Calculations on orthorhombic PbCuAsS₃ (space group Pmn2₁, orthorhombic) with LDA yield a high-frequency relative permittivity of 11.3.